Simulation summary

crystal; symmetry; case; method; result
TaNbW2Si8; Cmmm; Cmmm order with 50% unlike pairs; PBEsol; "average DOS within approximately ±0.4 eV of the Fermi level 0.245 states/eV per atom; configurational energy relative to the ordered Cmm2 structure containing 50% unlike pairs 2.406 meV atom⁻¹"
Mg2TiSiO6; No. 148; R-3 order with 0% unlike pairs; HSE06; calculated electronic band gap 5.29 eV
niobium monophosphide; No. 187; -1.5% biaxial strain in the (10-10) plane; PBEsol; volume 15.3 A^3/atom
ReMoSSe3; No. 156; -; PBE+D3(BJ); magnetic moment per atom 0.00 μ_B/atom